Computed values

| formula | system | functional | remark | detachment energy of fluorine as a free atom, with the charge state staying at 0 [eV] | energy released on binding a free F atom when EF lies at the top of the In0.5Ga0.5As valence band [eV] | F binding energy Eb (free-atom reference, positive if bound, EF at In0.5Ga0.5As midgap) [eV] | binding energy relative to an isolated F atom with the Fermi level at the conduction band minimum of In0.5Ga0.5As (positive = bound) [eV] |
|---|---|---|---|---|---|---|---|
| Ga dangling bond (backed by two As and one O) with added F near the interface of Al2O3 on cation-terminated In0.5Ga0.5As(001) | bottom cation-terminated (001) In0.5Ga0.5As/Al2O3 interface #2, site 0.3 Å into In0.5Ga0.5As | DFT-r2SCAN | one site in one model; the site was built around H, so may be tight; a lower structure may be missing; the passivant also bonds to other atoms; not checked against measurements | 5.58 | 4.71 | 4.81 | 4.91 |